First-principles data

Task: estimate the r2SCAN result for the (331) surface of Dy$_{2}$IrAg [Fm$\bar{3}$m].
Answer: WF 3.3 eV

Q: What does r²SCAN+rVV10 give for AgNbS$_{2}$ [P6$_{3}$/mmc]?
A: The heat of formation is -1.0 eV atom⁻¹.

Q: What does r2SCAN give for the (10$\bar{1}$4) surface of Pt$_{3}$B$_{2}$ [R$\bar{3}$c]?
A: The surface energy σ is 1.5 J/m^2.

Task: estimate the r²SCAN, calibrated result for Rb$_{2}$BaFeCrO$_{8}$ [R3m].
Answer: δ$_{IS}$(⁵⁷Fe) -1.02 mm/s